Simulation summary

Boltzmann equation in r2SCAN+U run on W3ZrO8 (space group Pm-3m, #221), temperature: 300 (remark: without scattering by spins) finished: average κ_lat (r2SCAN+U, 300 K) = 23.0 W/(m K), lattice thermal conductivity along the least conductive direction at 300 K (BTE, r2SCAN+U) = 22.97 W/(m K), ratio of κ_ph along the most conductive direction to that along the least conductive (300 K, Boltzmann equation, r²SCAN+U) = 1.00